hydroxylated α-cristobalite SiO2(101) (single silanols, 4.9 OH/nm²), band of the bend of OH bonded to Hf (the higher in wavenumber of 2 such; one mode per cell) at the reacting site after the step O-Hf(NEtMe)(OH)2* + H2O → O-Hf(OH)3* + HNEtMe (earlier: Hf(NEtMe)4 binds at O-H and loses NEtMe as HNEtMe, then H2O replaces the grafted group's NEtMe with OH, releasing HNEtMe (twice)), 1.6 nm² cell by DFT (PBEsol) (remark: such values missed their lab check in r2SCAN+rVV10; the product may have lower forms; less sure, as it couples to atoms that were held) => vibrational frequency in the harmonic approximation 748 cm-1
bare (0001) surface of α-Al2O3, band of the Al-O stretch of O bonded to two Al and Hf (one mode per cell) at the reacting site after the step HfCl4 → HfCl3* + Cl*, 1.4 nm² cell by DFT (PBEsol) (remark: such values missed their lab check in r2SCAN+rVV10; other bonds also changed, which the equation doesn't show; the product may have lower forms; less sure, as it couples to atoms that were held) => vibrational frequency in the harmonic approximation 722 cm-1
amorphous Si3N4 with 4.3 NH2 and 4.3 NH per nm², band of the symmetric N-H stretch of NH2 bonded to Si (2 modes per cell) at the reacting site before the step N-H* + SiMe3(NMe2) → N-SiMe3* + HNMe2, 1.2 nm² cell by r2SCAN+rVV10 (remark: such values missed their lab check in r2SCAN+rVV10; one small patch, and a learned potential made the glass) => mean harmonic wavenumber weighted by IR intensity 3486 cm-1, Morse-estimated fundamental ν_01 3328 cm-1, harmonic vibrational frequency upon H-to-D isotopic substitution 2520 cm-1
w-AlN, N–Zr complex (N_{i}–Zr_{Al}), charge 0, Cs symmetry, local vibrational mode: the only one by r2SCAN meta-GGA => vibrational frequency in the harmonic approximation 1124 cm-1, harmonic vibrational frequency with the defect's ¹⁴N replaced by ¹⁵N 1108 cm-1, ω_harm (¹⁴N → ¹⁵N at an N 1.48 Å from the defect N) 1107 cm-1
Si(001)-(2×1) with its outermost layer of Ge, otherwise bare, band of the twist of SiH2 bonded to two Ge (one mode per cell) at the reacting site before the step SiH2* → SiH* + H* (bridging neighbouring atoms of two dimers in one row (Ge and Ge)), 2.4 nm² cell by DFT (PBEsol) => vibrational frequency in the harmonic approximation 534 cm-1
polar orthorhombic HfO2 (space group Pca2_1), H–vacancy complex (H_{i}–v_{Hf}), charge -1, C1 symmetry, local vibrational mode: the 3rd highest of 3, mainly a stretch of O-O by PBEsol at r2SCAN's lattice (remark: its lab check passed, but had no case like this) => vibrational frequency in the harmonic approximation 859 cm-1
GaAs(110), with one OH on each top Ga and one H on each top As, band of the symmetric Si-C stretch of CH3 bonded to Si (one mode per cell) at the reacting site after the step O-H* + SiMe3(NMe2) → O-SiMe3* + HNMe2, 1.4 nm² cell by rev-vdW-DF2 (remark: the product may have lower forms) => vibrational frequency in the harmonic approximation 608 cm-1
amorphous InGaZnO4 with a surface OH density of 6.9 nm⁻², band of the W-O stretch of O bonded to Ga and W (mixed with the Ga-O stretch of O bonded to Ga and W; one mode per cell) at the reacting site after the step O-H* + WF6 → O-WF5* + HF, 1.2 nm² cell by rev-vdW-DF2 (remark: such values missed their lab check in r2SCAN+rVV10; one small patch, and a learned potential made the glass; the product may have lower forms) => vibrational frequency in the harmonic approximation 837 cm-1
pristine Ru(0001), band of the umbrella of CH3 bonded to three Ru (one mode per cell) at the reacting site before the step Me* → CH2* + H* (earlier: Me is adsorbed alone), 1.0 nm² cell by DFT (PBEsol) (remark: such values missed their lab check in r2SCAN+rVV10) => vibrational frequency in the harmonic approximation 1145 cm-1
hexagonal GaN, Si–Ca complex (Si_{Ga}–Ca_{Ga}), charge 0, C1 symmetry, local vibrational mode: the highest of 9, mainly a stretch of N-Si by PBEsol at r2SCAN's lattice => vibrational frequency in the harmonic approximation 859 cm-1
3C-SiC, vacancy–C complex (v_{Si}–C_{Si}), 3C polytype, charge -1, Cs symmetry, local vibrational mode: the 3rd highest of 3, mostly of atoms other than the defect's C, in a phonon gap by RPBE at r2SCAN's lattice (remark: its lab check passed, but had no case like this) => vibrational frequency in the harmonic approximation 675 cm-1
zinc-blende InP, vacancy–Si complex (v_{In}–Si_{In}), charge -1, C1 symmetry, local vibrational mode: the 3rd highest of 7 by r2SCAN meta-GGA (remark: a nearby empty level may soften the modes too much) => vibrational frequency in the harmonic approximation 391 cm-1, harmonic wavenumber for a supercell of 64 lattice sites with single-k-point sampling 391 cm-1, harmonic LVM frequency ω with ³⁰Si instead of ²⁸Si as the defect Si atom 384 cm-1